orthorhombic Ca2 O4 Zr1 (Pbam, orthorhombic); r²SCAN; atomic volume: 13 A^3/atom
cubic In1 Mg1 Rh1 Zr1 (110) (F-43m, cubic), 4.6 Å thick film; GGA-PBEsol; γ_surf: 1.4 J m-2
rhombohedral S1 Sb1 Sc2 (R3m, rhombohedral); GGA-PBEsol; average DOS within approximately ±0.2 eV of the Fermi level: 0.752 states/eV per atom; Fermi velocity averaged over the Fermi surface: 3.277 10⁵ m/s; VRH shear modulus G: 35.13 GPa; polycrystalline Young's modulus (Hill): 92.59 GPa; elastic modulus C11: 100.9 GPa; elastic modulus C12: 60.22 GPa
tetragonal Cu1 Ga2 Li1 Se4 (I-42m, tetragonal), Si(Ga), 1 out of 10; r²SCAN; lattice parameter along the a axis: 5.576 angstrom; c: 11.54 angstrom; average bond length at the dopant site (4 nearest neighbors): 2.353 angstrom; ΔV/V (per-atom volumes): 0.537 %
trigonal C2 N3 Ta4 W1 (P3m1, trigonal), neutral V(N) (site 3 of 3), 40-atom host supercell; HSE; average DOS within approximately ±0.4 eV of the Fermi level: 0.265 states/eV per atom
cubic Br6 Cs2 U1 (111) (Fm-3m, cubic), 19.1 Å thick film; r²SCAN (remark: doubtful: the run may have ended in a false, metastable or unconverged electronic or spin state); max. atomic spin moment m_s: 0.040 μB
tetragonal Bi1 Ru1 Sc2 (110) (P4/mmm, tetragonal), 9.2 Å thick film; r²SCAN; mean nearest-neighbour distance: 2.819 angstrom; separation of the film's two opposite outermost atomic planes: 7.534 angstrom; minimum atomic pair distance r_min: 2.544 angstrom
tetragonal S1 Si1 U1 (P4/nmm, tetragonal), Ta(U), 1 out of 8; r²SCAN (remark: doubtful: the cell isn't fully relaxed); average DOS within approximately ±0.4 eV of the Fermi level: 0.766 states/eV per atom; spin polarization near E_F: 71.65 %; net spin magnetisation per cell: 16.12 μB; max. atomic spin moment m_s: 2.363 μB
Zr4Ti4CuAg3 (I4mm); GGA-PBEsol; atomic volume: 18 A^3/atom
monoclinic As5 La1 Y4 (100) (C2/m, monoclinic), 11.9 Å thick film; rMS-RPBEl (remark: doubtful: it includes the strain energy of another functional's geometry); γ_surf: 1.5 J m-2
orthorhombic B2 Ni3 Pd1 (110) (Fmm2, orthorhombic), 5.6 Å thick film; r²SCAN (remark: doubtful: the cells may differ in a second way, such as a distortion that only some of them made, so their differences needn't come from the stated change); γ_surf: 2.1 J m-2
rhombohedral Al3 In2 P5 (11-20) (R3m, rhombohedral), 4.0 Å thick film; r²SCAN (remark: doubtful: it includes the strain energy of another functional's geometry); γ_surf: 0.7 J m-2
Zr3Ag (Pm-3n), Cd substituting for Ag, 1 in 8; HSE; average DOS within approximately ±0.4 eV of the Fermi level: 0.810 states/eV per atom
orthorhombic Mo3 W1 Zr6 (Amm2, orthorhombic); GGA-PBEsol (remark: doubtful: it relaxed to a cell whose proportions differ from the given one's by over 8%); average DOS within approximately ±0.4 eV of the Fermi level: 1.419 states/eV per atom; mixing energy relative to Zr3W2 and Zr3Mo2 in the I4/mmm structure: 0.841 meV atom⁻¹
In2GaAlP4 (Pm); GGA-PBEsol; calculated maximum gap around the Fermi energy: 1.191 eV; calculated HOMO-LUMO energy gap ΔE_HL: 1.191 eV; vs expt.: Al0.25Ga0.25In0.5P (alloy, F-43m): band gap 2.25 eV (disordered alloy, at direct-indirect crossover composition)
La2Ni2GeSi (P-6m2); HSE (remark: doubtful: it includes the strain energy of another functional's geometry); formation energy from the elements: -0.7 eV per atom
Fr2PtTe2 (Immm), neutral Fr vacancy, 35-atom cell; r2SCAN+rVV10; calculated maximum gap around the Fermi energy: 1.097 eV; calculated HOMO-LUMO energy gap ΔE_HL: 0.000 eV
orthorhombic Ag1 Ru5 Sc6 (Immm, orthorhombic); WC (remark: doubtful: it includes the strain energy of another functional's geometry); formation energy from the elements: -0.6 eV per atom
MgSc2In (Pmmm); HSE (remark: doubtful: it includes the strain energy of another functional's geometry); formation energy from the elements: -0.3 eV per atom
MgZn3S2Te2 (Pm); WC (remark: doubtful); m_h* (harmonic average over directions): 0.328 m0
Cr (Pm-3n), Si substituting for Cr (14-fold site), 1 in 32; r2SCAN+rVV10; substitution energy: -0.7 eV
monoclinic Au3 Ca1 Sn3 (110) (P21/m, monoclinic), 8.0 Å thick film; HSE (remark: doubtful: it includes the strain energy of another functional's geometry); γ_surf: 0.5 J m-2
orthorhombic Al6 Cu1 Pt2 (Immm, orthorhombic), neutral Al(Pt), 36-atom host supercell; r2SCAN+D3(BJ); average DOS within approximately ±0.4 eV of the Fermi level: 0.340 states/eV per atom
orthorhombic Si3 Ta5 (Fmmm, orthorhombic), Bi(Si) (9-fold site), 1 out of 12; GGA-PBEsol; average DOS within approximately ±0.4 eV of the Fermi level: 0.413 states/eV per atom